Simulation summary

With DFT-LDA, we obtain for Ba3Sr3Ir3AlGa2 in Cm (remark: doubtful: it includes the strain energy of another functional's geometry) an energy of mixing from BaSrIrGa and BaSrIrAl in the R3m structure of -2.334 meV/atom.